DFT results

Compound; Space group; Case; Theory; Remark; Result
CaNi4Sn2; I4/mcm; dilute-limit Cu incorporation; r2SCAN; it replaces Ni; "dissolution energy at saturation 0.07 eV; solute-induced volume change 2.0 Å³ per solute atom"
MgCu2-type BaRh2; -; (111) surface, outermost layer a half-occupied layer of Rh, subsurface Ba; r2SCAN; -; E_surf 0.8 J m⁻²